1. rock-salt HfC, r2SCAN-optimized geometry: r2SCAN with spin–orbit coupling product ρλ of resistivity and mean free path (constant mean free path) 30.0 ×10⁻¹⁶ Ω m²